Computed values

## Heusler FeCo2Ge [Fm-3m], Mg substituting for Fe, 1 in 8
r²SCAN results
substitutional energy: 0.23 eV